Relaxed structures from a DFT study of Ge on As's site at the Ga core of the 90° Shockley partial in GaAs (F-43m)

They can include metastable forms and reference structures, such as a clean host or a free molecule. Learned potentials proposed many of the starting structures, and made any amorphous part.

The defect in the dipole's cell (As287Ga288Ge, charge +3), relaxed in r2SCAN:
576
Lattice="19.6274 -19.6999 0.0151 21.968 19.6999 -0.0305 0 0 16.0337" pbc="T T T"
Ga 24.919 -12.697 0.006
As 10.981 -10.276 0.01
As 24.886 -10.252 0.006
As 17.967 -10.249 0.009
Ga 20.286 -9.435 0.009
Ga 27.182 -9.434 0.006
As 20.315 -6.976 0.018
As 27.198 -6.989 0.012
Ga 22.633 -6.157 0.014
Ga 29.499 -6.191 0.029
Ga 15.679 -6.135 0.018
As 15.782 -3.667 0.036
As 22.749 -3.697 0.017
As 29.556 -3.737 0.019
Ga 18.155 -2.868 0.03
Ga 25.07 -2.867 0.006
As 18.468 -0.419 0.048
Ga 20.815 0.422 0.014
As 35.457 2.823 -0.007
As 21.136 2.866 0.016
As 14.379 3.007 0.029
Ga 23.473 3.701 0.006
Ga 16.665 3.768 0.03
As 30.604 6.088 0.025
As 16.72 6.2 0.025
As 23.582 6.154 0.004
Ga 32.942 6.936 -0.011
Ga 12.152 7.033 0
Ga 19.018 7 0.011
Ga 25.914 6.96 0.002
As 12.138 9.45 0.001
As 19.027 9.444 0.009
As 25.945 9.421 -0.007
Ga 14.439 10.233 0.038
Ga 28.271 10.231 0
Ga 21.325 10.263 -0.006
As 21.279 12.718 -0.017
As 28.242 12.698 -0.023
Ga 16.693 13.477 -0.008
Ga 30.591 3.605 0.082
As 14.406 12.666 0.076
Ga 31.869 -3.01 0.217
Ga 13.824 0.645 0.344
As 32.433 -0.623 0.72
Ga 11.61 0.645 1.47
As 34.729 -0.614 1.729
As 12.17 -3.555 1.947
Ga 24.309 0.421 1.945
Ga 39.299 0.433 1.941
As 11.016 3.003 1.917
As 22.001 19.277 1.934
As 17 -16.816 1.994
Ga 19.302 -15.985 1.994
As 19.179 -13.534 2
As 26.071 -13.534 1.997
Ga 14.473 -12.75 2.007
Ga 21.481 -12.715 2
As 14.463 -10.266 2.007
As 21.44 -10.261 2.007
As 28.311 -10.247 2.01
Ga 30.616 -9.484 2.017
Ga 9.813 -9.429 2.014
Ga 16.795 -9.434 2.015
Ga 23.742 -9.439 2.01
As 30.603 -7.064 2.019
As 16.826 -6.962 2.029
As 23.764 -6.987 2.014
As 9.816 -6.941 2
Ga 19.165 -6.155 2.024
Ga 26.066 -6.173 2.012
Ga 12.152 -6.056 1.971
As 4.992 -3.716 1.988
As 19.282 -3.692 2.037
As 26.155 -3.719 2.009
Ga 35.106 -3.031 2.005
Ga 7.304 -2.882 1.995
Ga 21.626 -2.864 2.018
Ga 28.46 -2.933 2.02
Ga 14.613 -2.838 2.037
As 28.781 -0.478 1.954
As 6.971 -0.417 1.994
As 21.944 -0.416 2.006
Ga 4.612 0.417 1.978
As 4.275 2.867 1.974
As 17.717 2.879 2.038
As 24.632 2.864 1.998
Ga 34.163 3.565 1.999
Ga 6.541 3.721 1.978
Ga 20.031 3.703 2.025
Ga 27.009 3.657 2.001
Ga 13.24 3.908 1.96
As 27.086 6.123 2
As 34.106 6.063 1.986
As 20.131 6.156 2.016
As 13.291 6.304 2.021
Ga 29.436 6.919 2.034
Ga 8.711 7.028 1.984
Ga 15.602 7.028 2.024
Ga 22.441 6.981 2.008
As 22.468 9.437 2.001
As 29.457 9.404 2.005
As 15.594 9.453 2.037
Ga 24.782 10.248 1.994
Ga 17.886 10.261 2.014
As 17.839 12.703 2.007
As 24.745 12.709 1.98
Ga 20.125 13.531 1.99
Ga 27.059 13.521 1.979
As 20.013 15.983 1.971
Ga 22.293 16.816 1.958
Ga 32.89 -6.287 2.123
As 15.112 -0.401 2.135
Ga 17.452 0.429 2.093
As 31.713 2.764 2.135
As 32.851 -3.86 2.243
Ga 31.029 0.393 2.452
Ge 10.776 -0.34 3.612
Ga 10.908 -2.761 3.942
As 38.092 -0.427 3.883
Ga 27.632 0.399 3.908
Ga 35.702 0.416 3.863
Ga 8.28 0.463 3.904
Ga 9.918 3.817 3.938
As 20.462 -16.825 3.994
Ga 22.749 -15.994 3.991
As 15.682 -13.542 4.005
As 22.631 -13.547 4.001
Ga 18.002 -12.717 4.003
Ga 24.918 -12.723 3.999
As 10.978 -10.284 4.016
As 17.968 -10.257 4.012
As 24.87 -10.28 4.01
Ga 27.157 -9.464 4.012
Ga 13.296 -9.405 4.004
Ga 20.287 -9.441 4.012
As 20.318 -6.984 4.02
As 27.153 -7.037 4.018
As 13.309 -6.911 3.992
Ga 29.462 -6.324 4.022
Ga 22.633 -6.16 4.017
Ga 8.607 -6.134 4.001
Ga 15.664 -6.123 4.035
As 29.452 -3.914 4.008
As 36.241 -3.759 4.027
As 8.569 -3.665 3.984
As 22.744 -3.704 4.018
Ga 3.785 -2.899 3.988
Ga 18.14 -2.857 4.042
Ga 25.061 -2.881 4.01
As 3.474 -0.44 3.953
As 25.328 -0.428 3.986
Ga 1.148 0.422 3.958
Ga 20.853 0.422 4.045
As 28.147 2.818 4.028
As 7.699 2.883 3.961
As 21.151 2.868 4.024
As 35.429 2.856 3.985
As 14.297 3.026 3.997
Ga 23.488 3.693 4.008
Ga 37.766 3.7 3.962
Ga 16.637 3.75 4.032
As 9.872 6.242 3.977
As 16.7 6.19 4.033
As 23.59 6.151 4.007
Ga 32.941 6.924 4
Ga 19.007 6.986 4.019
Ga 25.92 6.96 4.002
Ga 12.151 7.058 4.025
As 19.021 9.432 4.014
As 25.95 9.423 3.996
As 12.135 9.475 4.025
Ga 28.276 10.239 4
Ga 21.32 10.255 4.006
As 21.275 12.709 3.995
As 28.256 12.71 3.981
Ga 16.694 13.494 4.02
Ga 23.575 13.523 3.984
As 23.458 15.979 3.966
Ga 18.857 16.822 3.967
As 15.752 -3.648 4.059
As 18.487 -0.41 4.114
Ga 14.194 0.619 4.127
Ga 30.572 3.598 4.13
As 30.597 6.082 4.068
Ga 14.449 10.219 4.05
As 14.425 12.642 4.086
Ga 31.662 -3.038 4.248
As 31.143 -0.637 4.775
As 28.839 -0.625 5.767
As 6.972 -0.408 5.849
Ga 11.046 0.647 5.774
As 34.784 -0.478 5.913
Ga 4.621 0.418 5.917
Ga 39.253 0.423 5.899
As 21.978 19.279 5.911
As 16.975 -16.822 5.998
Ga 19.285 -15.992 5.994
As 19.167 -13.539 6.009
As 26.075 -13.531 5.996
Ga 14.51 -12.706 6.012
Ga 21.472 -12.721 6.004
As 21.431 -10.268 6.017
As 14.48 -10.236 6.006
As 28.313 -10.242 6.014
Ga 30.612 -9.459 6.044
Ga 9.812 -9.435 6.021
Ga 16.81 -9.426 6.017
Ga 23.733 -9.449 6.013
As 16.841 -6.963 6.023
As 23.75 -7 6.023
As 30.602 -7.036 6.049
As 9.81 -6.947 6.006
Ga 19.176 -6.156 6.025
Ga 26.053 -6.203 6.024
Ga 12.143 -6.066 6.001
As 26.116 -3.758 6.023
As 4.994 -3.718 5.991
As 19.294 -3.698 6.031
As 12.149 -3.568 5.963
Ga 28.416 -3.028 5.994
Ga 7.301 -2.869 5.965
Ga 21.636 -2.87 6.026
Ga 35.081 -2.939 6.014
As 21.956 -0.422 6.042
Ga 24.286 0.432 6.013
As 4.282 2.868 5.966
As 17.698 2.884 6.042
As 24.615 2.873 6.02
As 11.012 3.048 5.988
Ga 6.548 3.724 5.954
Ga 20.028 3.697 6.025
Ga 26.976 3.685 6.006
Ga 34.244 3.683 6.029
As 27.075 6.143 6.014
As 34.16 6.143 6.002
As 20.129 6.154 6.024
As 13.288 6.256 6.026
Ga 29.42 6.946 6.046
Ga 8.715 7.029 5.976
Ga 15.594 7.014 6.045
Ga 22.443 6.974 6.013
As 22.47 9.432 6.009
As 29.45 9.42 6.013
Ga 17.887 10.244 6.02
Ga 24.785 10.243 6.001
As 17.845 12.684 6.012
As 24.748 12.705 5.989
Ga 20.123 13.534 5.997
Ga 27.062 13.518 5.982
As 20.009 15.99 5.977
Ga 22.29 16.82 5.966
Ga 32.9 -6.276 6.1
Ga 14.56 -2.803 6.053
Ga 17.299 0.447 6.1
As 31.915 2.82 6.147
Ga 13.296 3.841 6.053
As 15.59 9.442 6.054
As 32.866 -3.846 6.175
As 14.83 -0.328 6.258
Ga 32.555 0.441 6.453
As 10.251 -0.416 7.812
Ga 10.838 -2.845 7.936
As 3.497 -0.429 7.931
As 38.239 -0.434 7.941
Ga 27.887 0.412 7.903
Ga 35.938 0.39 7.868
Ga 7.95 0.455 7.887
As 20.458 -16.825 7.992
Ga 22.746 -15.994 7.979
As 15.685 -13.533 8.017
As 22.636 -13.542 8.003
Ga 18.004 -12.709 8.017
Ga 24.919 -12.697 7.989
As 10.98 -10.275 8.029
As 24.886 -10.252 8.013
As 17.967 -10.249 8.024
Ga 13.304 -9.419 8.013
Ga 20.285 -9.435 8.022
Ga 27.182 -9.434 8.019
As 20.315 -6.976 8.033
As 27.198 -6.989 8.03
As 13.33 -6.935 7.992
Ga 8.594 -6.162 8.008
Ga 22.633 -6.157 8.029
Ga 29.5 -6.191 8.046
Ga 15.678 -6.136 8.024
As 36.231 -3.785 8.002
As 8.514 -3.695 7.986
As 15.78 -3.668 8.019
As 22.749 -3.697 8.032
As 29.556 -3.737 8.037
Ga 3.804 -2.891 7.993
Ga 18.153 -2.87 8.032
Ga 25.07 -2.866 8.022
As 25.488 -0.426 7.952
Ga 1.135 0.419 7.952
Ga 20.818 0.424 8.023
As 28.184 2.847 7.987
As 35.457 2.823 8.01
As 7.666 2.903 7.964
As 21.137 2.868 8.034
Ga 23.475 3.702 8.022
Ga 37.767 3.71 7.989
Ga 9.883 3.851 7.982
As 30.604 6.088 8.043
As 16.726 6.21 8.047
As 23.583 6.156 8.022
As 9.853 6.262 7.987
Ga 32.942 6.937 8.008
Ga 12.153 7.036 8.026
Ga 19.023 7.006 8.031
Ga 25.915 6.961 8.019
As 19.03 9.448 8.028
As 25.946 9.422 8.011
As 12.139 9.453 8.023
Ga 28.272 10.233 8.016
Ga 21.328 10.266 8.013
As 21.281 12.72 8.003
As 28.244 12.701 7.994
Ga 16.693 13.477 8.01
Ga 23.582 13.533 7.992
As 23.471 15.991 7.974
Ga 18.854 16.803 7.985
As 18.471 -0.42 8.058
As 14.393 3.03 8.058
Ga 30.59 3.605 8.1
Ga 16.677 3.781 8.056
Ga 14.44 10.235 8.059
As 14.406 12.667 8.095
Ga 31.869 -3.01 8.234
Ga 13.887 0.665 8.387
As 32.432 -0.623 8.738
Ga 11.649 0.698 9.431
As 34.729 -0.613 9.747
As 12.22 -3.569 9.917
As 6.929 -0.439 9.918
As 11.015 3.004 9.936
Ga 6.497 3.764 9.93
As 22.004 19.278 9.94
As 17.001 -16.816 10.008
Ga 19.304 -15.983 10.003
As 19.179 -13.532 10.014
As 26.056 -13.504 9.998
Ga 14.474 -12.749 10.023
Ga 21.481 -12.713 10.008
As 14.463 -10.264 10.021
As 21.439 -10.26 10.021
As 28.309 -10.245 10.027
Ga 30.615 -9.483 10.037
Ga 9.816 -9.423 10.034
Ga 16.795 -9.431 10.029
Ga 23.741 -9.44 10.02
As 30.602 -7.063 10.038
As 16.824 -6.958 10.041
As 23.763 -6.988 10.029
As 9.825 -6.929 10.012
Ga 19.164 -6.153 10.037
Ga 26.065 -6.172 10.028
Ga 12.167 -6.07 9.98
As 5.004 -3.712 10.01
As 19.278 -3.689 10.047
As 26.153 -3.718 10.026
Ga 35.105 -3.031 10.022
Ga 7.328 -2.905 10.017
Ga 21.623 -2.864 10.032
Ga 28.459 -2.932 10.037
Ga 14.66 -2.827 10.03
As 28.779 -0.478 9.971
As 21.94 -0.415 10.02
Ga 4.549 0.421 9.958
Ga 24.306 0.422 9.961
Ga 39.3 0.433 9.954
As 4.251 2.873 9.98
As 24.632 2.865 10.015
Ga 34.164 3.564 10.017
Ga 20.033 3.704 10.045
Ga 27.01 3.659 10.018
Ga 13.26 3.888 10.021
As 27.088 6.126 10.017
As 34.107 6.063 10.003
As 20.134 6.156 10.035
As 13.29 6.29 10.043
Ga 8.707 7.03 9.99
Ga 15.6 7.021 10.05
Ga 22.444 6.983 10.027
As 22.472 9.439 10.019
As 29.461 9.41 10.021
Ga 17.884 10.258 10.033
Ga 24.786 10.252 10.013
As 17.837 12.701 10.026
As 24.752 12.712 9.999
Ga 20.123 13.53 10.009
Ga 27.067 13.525 9.998
As 20.012 15.983 9.989
Ga 22.291 16.817 9.975
Ga 32.889 -6.287 10.141
Ga 17.466 0.428 10.107
As 17.724 2.877 10.057
Ga 29.438 6.923 10.052
As 15.592 9.448 10.056
As 15.157 -0.407 10.159
As 31.714 2.764 10.152
As 32.851 -3.86 10.261
Ga 31.028 0.393 10.469
As 11.557 -0.34 11.75
As 38.096 -0.427 11.899
Ga 27.63 0.4 11.925
Ga 35.705 0.416 11.879
Ga 7.565 0.642 11.944
Ga 9.929 3.805 11.947
As 20.454 -16.825 12.01
Ga 22.735 -15.985 12.005
As 15.683 -13.541 12.022
As 22.623 -13.541 12.017
Ga 18.004 -12.714 12.019
Ga 24.906 -12.715 12.014
As 10.982 -10.282 12.032
As 17.968 -10.254 12.029
As 24.866 -10.274 12.027
Ga 27.154 -9.462 12.028
Ga 13.302 -9.406 12.021
Ga 20.287 -9.44 12.028
As 20.315 -6.981 12.037
As 27.151 -7.035 12.034
As 13.318 -6.913 12.009
Ga 29.46 -6.322 12.039
Ga 22.631 -6.161 12.034
Ga 8.659 -6.076 12.018
As 29.451 -3.912 12.025
As 36.239 -3.761 12.044
As 22.739 -3.704 12.035
As 8.672 -3.561 11.999
Ga 3.786 -2.903 12.004
Ga 25.057 -2.88 12.027
Ga 11.117 -2.79 11.968
As 3.461 -0.441 11.964
As 25.324 -0.428 12.003
Ga 1.133 0.422 11.972
As 28.147 2.819 12.045
As 14.287 2.897 12.009
As 21.155 2.868 12.042
As 35.432 2.856 12.002
As 7.623 3.026 11.978
Ga 23.49 3.698 12.026
Ga 37.769 3.701 11.978
As 9.852 6.233 11.991
As 16.689 6.155 12.05
As 23.597 6.157 12.025
Ga 32.943 6.925 12.016
Ga 12.144 7.044 12.042
Ga 18.995 6.971 12.037
Ga 25.928 6.971 12.019
As 19.017 9.42 12.031
As 25.966 9.44 12.013
As 12.128 9.464 12.042
Ga 21.315 10.25 12.023
Ga 28.297 10.266 12.017
As 21.273 12.705 12.012
As 28.293 12.751 11.998
Ga 16.69 13.49 12.037
Ga 23.574 13.521 12.001
As 23.457 15.978 11.982
Ga 18.854 16.821 11.984
Ga 15.671 -6.118 12.052
As 15.761 -3.645 12.076
Ga 18.146 -2.853 12.058
As 18.492 -0.407 12.135
Ga 13.983 0.435 12.127
Ga 20.853 0.421 12.064
Ga 30.573 3.599 12.147
Ga 16.6 3.704 12.051
As 30.598 6.083 12.084
Ga 14.443 10.212 12.068
As 14.422 12.637 12.103
Ga 31.661 -3.037 12.265
As 31.142 -0.636 12.792
As 28.838 -0.625 13.783
Ga 10.896 0.68 13.799
As 34.785 -0.478 13.929
Ga 39.254 0.423 13.917
As 21.981 19.279 13.934
As 16.976 -16.822 14.017
Ga 19.286 -15.991 14.017
As 19.167 -13.538 14.027
As 26.057 -13.5 14.028
Ga 14.512 -12.705 14.029
Ga 21.472 -12.72 14.028
As 21.43 -10.267 14.036
As 14.482 -10.235 14.026
As 28.31 -10.241 14.029
Ga 23.732 -9.451 14.035
Ga 9.815 -9.43 14.035
Ga 16.811 -9.423 14.036
As 16.84 -6.959 14.045
As 23.749 -7.001 14.041
As 9.821 -6.937 14.027
Ga 19.175 -6.153 14.045
Ga 26.051 -6.203 14.042
Ga 12.161 -6.086 14.029
As 26.114 -3.758 14.04
As 5.002 -3.718 14.003
As 12.21 -3.587 14.032
Ga 28.414 -3.027 14.011
Ga 7.324 -2.903 13.975
Ga 21.633 -2.87 14.046
Ga 35.08 -2.939 14.031
As 6.888 -0.436 13.969
Ga 4.53 0.426 13.967
Ga 24.284 0.432 14.032
As 4.253 2.878 13.992
As 24.616 2.874 14.038
As 10.995 3.057 13.998
Ga 20.022 3.693 14.041
Ga 26.976 3.686 14.023
Ga 34.246 3.683 14.045
Ga 6.5 3.769 14.032
Ga 13.317 3.802 14.03
As 20.128 6.15 14.039
As 27.077 6.145 14.031
As 34.162 6.143 14.018
As 13.28 6.226 14.036
Ga 8.71 7.031 13.999
Ga 22.442 6.973 14.028
As 22.471 9.431 14.024
As 29.455 9.426 14.03
Ga 17.881 10.237 14.035
Ga 24.787 10.244 14.017
As 17.842 12.678 14.028
As 24.751 12.706 14.004
Ga 20.12 13.531 14.012
Ga 27.067 13.518 13.997
As 20.006 15.988 13.992
Ga 22.286 16.819 13.982
Ga 30.61 -9.459 14.06
As 30.601 -7.036 14.065
Ga 32.898 -6.277 14.116
As 19.29 -3.695 14.054
Ga 14.613 -2.784 14.096
As 21.954 -0.422 14.063
Ga 17.286 0.434 14.124
As 17.697 2.871 14.058
Ga 29.422 6.949 14.061
Ga 15.586 6.998 14.054
As 15.585 9.429 14.069
As 32.866 -3.847 14.191
As 31.917 2.82 14.163
As 14.864 -0.322 14.27
Ga 32.556 0.441 14.469
As 10.212 -0.43 15.802
Ga 27.887 0.412 15.92
Ga 35.939 0.39 15.885
As 20.457 -16.825 16.018
Ga 22.744 -15.993 16.026
As 15.686 -13.533 16.035
As 22.636 -13.541 16.029
Ga 18.004 -12.709 16.037
Ga 13.306 -9.421 16.035
As 13.332 -6.938 16.027
Ga 8.593 -6.168 16.03
As 36.231 -3.785 16.018
As 8.511 -3.702 16.012
Ga 3.802 -2.893 16.011
Ga 10.838 -2.857 15.966
As 3.49 -0.43 15.999
As 25.488 -0.427 15.969
As 38.24 -0.435 15.959
Ga 1.129 0.419 15.984
Ga 7.93 0.456 15.982
As 28.185 2.847 16.003
As 7.661 2.904 15.993
Ga 37.768 3.71 16.007
Ga 9.876 3.855 16.015
As 9.85 6.265 16.003
Ga 23.581 13.531 16.006
As 23.469 15.99 15.986
Ga 18.854 16.802 16.001
